* interstitial O in amorphous Ga2O3, at a site where it rests at charge 0 as a peroxide ion, with O bonded to Ga at 1.97 Å, Ga at 2.01 Å, and O bonded to Ga at 1.88 Å, Ga at 2.12 Å: r²SCAN (remark: a learned potential made the glass; not checked against measurements, and a related check on crystals missed; a single hole may be bound too weakly; one site in one model) U_eff -0.76 eV
* CH2N adsorbed on the Ir (111) facet: rev-vdW-DF2 net Bader charge of the adsorbate -0.49 e, adsorption-induced work function change at a coverage of one adsorbate per 1.03 nm² -0.51 eV, highest harmonic wavenumber of the adsorbate 3094 cm⁻¹
* B at the Mo(001)/TiN(001) coincidence interface, one solute atom per 0.79 nm², with TiN strained -0.7% and -0.7% to fit a 8:9 surface-cell match at 45° rotation: RPBE (remark: not checked against measurements; an idealized interface, with no sites tried inside the TiN) impurity segregation energy at the preferred site with respect to an interstitial position in bulk Mo (negative = exothermic) -2.62 eV
* silicon-I, interstitial O atom paired with an interstitial O atom, charge 0, Cs symmetry, atom: one of the defect's two O, with 2 Si as neighbours: r²SCAN on-site IFC along the stiffest principal axis (rest of the lattice fixed) 54.7 eV/Å², middle eigenvalue of the on-site force-constant matrix with all other atoms held fixed 8.45 eV/Å², on-site force constant along the softest direction (all other atoms fixed) 2.18 eV/Å²
* H_O (one H on an O site) in amorphous InGaZnO4, H bound to a pair of In atoms at distances of 1.86 and 1.88 Å, q = +1, no O closer to H than the one at 2.63 Å: r²SCAN (remark: a learned potential made the glass; this method's wavenumbers just missed their lab check) highest harmonic wavenumber of H 1645 cm⁻¹, QTAIM charge of H -0.45 e
* HF adsorbed on Si/Ti-terminated C54-TiSi2(131) (axes a < b < c): r²SCAN+rVV10//rev-vdW-DF2 (remark: the same calculation in rev-vdW-DF2 missed its lab check) binding energy to the surface (negative if bound) -0.90 eV
* Mo-site Rh in free-standing 2H-MoTe2 single layer: dielectric-dependent range-separated hybrid r²SCAN (remark: a charge is only barely stable) stable defect charge q (EF = midgap) 0.00 e, most positive thermodynamically stable charge 2 e, q_min (stable charge states) -1 e
* gas-phase reaction Ag(OEt) → AgH + MeCHO: PBE0-D3(BJ) (remark: not checked against measurements) single-step enthalpy barrier at 298 K 106.2 kJ mol⁻¹, Δ‡S (one step, 298 K, 1 bar) -1 J/(mol K)
* AlMe3 adsorbed on bare α-Al2O3(0001), molecularly adsorbed at 0.73 per nm²: HSE06-D3//r²SCAN+rVV10 (remark: not checked against measurements; at best metastable, as a reacted form is lower in r2SCAN+rVV10) adsorption energy relative to ½ Al2Me6 -3.52 eV
* gas-phase dissociative ionization e⁻ + Hf(NMe2)4 → Hf(NMe2)3⁺ + NMe2 + 2 e⁻: ωB97M-V//ωB97X-D3(BJ) (remark: not checked against measurements) thermochemical threshold at 0 K 9.38 eV
* amorphous In-Ga-Zn oxide (In:Ga:Zn = 1:3:6), O atom (bonded to 2 Ga and 1 Zn at 1.83 to 1.94 Å), defect-free, quenched sample 3: r²SCAN with semicore states (remark: such values missed their lab check; a learned potential made the glass) C_Q(¹⁷O) 5.62 MHz
* the aqueous cleavage of the Si-Si bond of Si(GeH3)2(OH)-SiH3 (a cluster model of SiGe) by HF2⁻, 3 further explicit waters, etchant at 1 mol/L, associative path: B3LYP-D4/C-PCM (remark: this method missed its lab check) Gibbs energy change at 25 °C on going from the structure at the foot of the ωB97M-V barrier to the one at its top 100.1 kJ mol⁻¹
* MgAl2O4 spinel (Fd-3m), C on Al's site: r²SCAN closest carbon–oxygen distance, charge state +1 1.28 Å, C off-site displacement, q = +1 1.04 Å
* cyclo[C(CHCH2)CHCHCHCHCH]* → cyclo[C(CHCH)CHCHCHCHCH]* + H* on Ru(0001): rev-vdW-DF2 (remark: this method missed its lab check) Ea from the adsorbed reactant 0.50 eV, transition-state energy relative to the gas-phase reactant -3.25 eV
* dititanium nitride (No. 136), V_Ti–C complex: r²SCAN+rVV10 on rescaled r²SCAN geometries (remark: not checked against measurements; the lowest interstitial has a host atom off its site, which may take a high barrier to reach; in the undisturbed crystal it would dissolve less, bind to vacancies much more strongly and perhaps move faster) common logarithm of the vacancy content per matrix atom that puts half of the C in C–vacancy complexes at 100 °C -2.3, common logarithm of the vacancy content per matrix atom that puts half of the C in C–vacancy complexes at 400 °C -1.3, common logarithm of the vacancy content per matrix atom that puts half of the C in C–vacancy complexes at 800 °C -0.8
* interstitial H atom in the vicinity of the a-HfO2/a-SiO2 interface, depth of 2.5 Å in amorphous SiO2 from interface 2, 1 O neighbor(s) in charge state +1, 1 Si neighbor(s) in charge state -1: HSE (remark: one site in one model; a metastable level; includes a wider rearrangement of the stack; the H stays a proton, with its electrons on the stack's own atoms; not converged with the cell's size; this method missed its lab check) (0/-1) charge transition level above the VBM of amorphous HfO2 2.41 eV, E_CBM(a-HfO2) − ε(0/-1) 3.15 eV, (0/-1) charge transition level above the VBM of amorphous SiO2 2.90 eV, E_CBM(a-SiO2) − ε(0/-1) 4.57 eV
* reaction Ni(CH2CHCH2)(Cp)* → Ni(Cp)* + CH2CHCH2* on Al/Ni-terminated NiAl(110) precovered with 2.1 CH2CHCH2 per nm², in-plane cell area 0.94 nm²: harmonic transition-state theory on rev-vdW-DF2 (remark: this method missed its lab check on clean surfaces' barriers; DFT didn't follow the whole path; may be too fast, as any rise to the separated fragments isn't counted) lg(k_fwd/s⁻¹) at 200 °C 2.7, lg(k_fwd/s⁻¹) at 300 °C 4.5, lg(k_fwd/s⁻¹) at 400 °C 5.8, log10 of the probability of reaction per impinging gas molecule at 300 °C, provided the layer does not block it -7.0
* aqueous-phase reaction between HBr and Ga(OH)2(PH2)(H2O) forming PH3 and GaBr(OH)2(H2O), pure water as a continuum only, non-dissociated solutes at 1 mol/L: DLPNO-CCSD(T)/CBS//B3LYP-D4 plus ωB97M-V/SMD solvation (remark: checked against only a few measurements) ΔG of reaction (25 °C) -88.2 kJ mol⁻¹
* the reaction cyclo[C(CH2CH3)(SiH2)CHCHCHCH]* → cyclo[C(CH2CH3)(SiH)CHCHCHCH]* + H* on Ni/Si-terminated NiSi(111): optB88-vdW//rev-vdW-DF2 (remark: not checked against measurements; the surface itself rearranges) reaction energy relative to isolated adsorbed species, without coadsorbate interactions -0.71 eV
* Hf2CoP (No. 11), r2SCAN-relaxed structure, b < a < c: r²SCAN + SOC + Boltzmann transport with a constant mean free path (remark: the same calculation in r2SCAN missed its lab check) direction-averaged ordinary low-field Hall coefficient RH at 295 K (negative for electrons) 0.411 ×10⁻¹⁰ m³/C
* rutile tin dioxide (No. 136), substitutional Si impurity at the Sn site, under the most favourable growth conditions for the dopant, Δμ_Si = -3.45 eV and Δμ_Sn = 0 eV relative to the elemental phases: r²SCAN with HSE06 band edges (remark: not checked against measurements) defect formation energy ΔHD,q (q = +2, EF = EV) 1.39 eV, defect formation energy ΔHD,q (q = 0, EF = EV) 1.85 eV, formation energy (EF = Eg/2) 1.85 eV
* wurtzite GaN with Zn on 8.33% of the cation sites and Ti on 8.33% of the cation sites, stress-free, one quasi-random Ga40Zn4Ti4N48 cell: r²SCAN+rVV10 mean Born effective charge of N, ⊥ c -2.68 e, mean transverse (Born) effective charge Z*T of N for displacement and polarization along c -2.87 e
* gaseous BrF, name: bromine monofluoride: r²SCAN-D4//ωB97X-D3(BJ) (remark: not checked against measurements) vertical ionisation energy (VIE) 11.59 eV, adiabatic ionization energy 11.54 eV, EA_v 1.08 eV, adiabatic electron affinity 2.60 eV, vertical electron detachment energy of the anion 3.93 eV
* gas-phase reaction Al(N(CH3)2)2(dmap) → Al(CH3NCH2CH(CH3)O)(N(CH3)2)2 + CH3, dmap: 1-dimethylamino-2-propoxide: r²SCAN-D4//PBE0-D3(BJ) (remark: not checked against measurements) ΔHr(T = 298 K) 252.9 kJ mol⁻¹
* wurtzite zinc oxide (No. 186), substitutional Co impurity at the Zn site, under the most favourable growth conditions for the dopant, Δμ_Co = 0 eV and Δμ_Zn = -0.85 eV relative to the elemental phases: r²SCAN with HSE06 band edges (remark: a lower state may be missing; an unsure finite-size correction; not checked against measurements) defect formation energy ΔHD,q (q = +3, EF = EV) -0.28 eV
* gas-phase dissociation SiCpCl2 → SiCpCl + Cl: ωB97M-V//ωB97X-D3(BJ) (remark: not checked against measurements) bond dissociation energy at 0 K 2.42 eV
* Ge(100)-(2×1), with one H on each dimer atom, reaction Ge-H* + HfCl4 → Ge-HfCl3* + HCl (ligand exchange on a hydrogen-ended surface), 1.28 nm² cell: transition-state theory on rev-vdW-DF2//r²SCAN+rVV10 (remark: not checked against measurements; the products lie above the transition state) log10(rate/s⁻¹) per free site from the gas at 1 Torr, 100 °C -11.4, log10(rate/s⁻¹) per free site from the gas at 1 Torr, 200 °C -8.6, log10(rate/s⁻¹) per free site from the gas at 1 Torr, 300 °C -6.8, log10(rate/s⁻¹) per free site from the gas at 1 Torr, 400 °C -5.5, log10[k(100 °C)/s⁻¹], starting from the adsorbed state -5.3, log10[k(200 °C)/s⁻¹], starting from the adsorbed state -1.4
* aqueous-phase reaction between HF and Si(GeH3)2(SiH3)(SiH2OH) forming SiH2F(OH) and SiH(GeH3)2(SiH3), pure water as a continuum only, non-dissociated solutes at 1 mol/L: PBE0-D3(BJ)/SMD//B3LYP-D4 (remark: checked against only a few measurements; the continuum hydrates HF too weakly) ΔG of reaction (25 °C) -113.4 kJ mol⁻¹
* BH2F adsorbed on Rh(211): rev-vdW-DF2 (remark: this method missed its lab check on binding energies; some starts fell apart, so it may be short-lived) adsorption Gibbs free energy ΔG_ads(T, p) at T = 200 °C and p = 10 Pa, harmonic approximation -0.95 eV, adsorption Gibbs free energy ΔG_ads(T, p) at T = 300 °C and p = 10 Pa, harmonic approximation -0.71 eV, adsorption Gibbs free energy ΔG_ads(T, p) at T = 400 °C and p = 10 Pa, harmonic approximation -0.47 eV
* gas-phase dissociative electron attachment e⁻ + GeHMe → GeH⁻ + CH3: PBE0-D3(BJ)//ωB97X-D3(BJ) (remark: not checked against measurements) thermochemical threshold at 0 K 1.43 eV
* P42/nmc tetragonal HfO2 containing 6.25% silicon on the metal sites, epitaxially strained to the (001) plane of the polar phase at +1% biaxial strain, in its own lowest-energy orientation, single Hf30Si2O64 SQS: HSE06 on r²SCAN+rVV10 geometries (remark: not checked against measurements; the tetragonal cell is distorted, and is tetragonal only on average) calculated bandgap energy (counting any defect levels) 6.25 eV
* gas-phase dissociation GaMe2(NH2) → GaMe(NH2) + CH3: ωB97M-V//ωB97X-D3(BJ) (remark: not checked against measurements) bond dissociation energy at 0 K 3.29 eV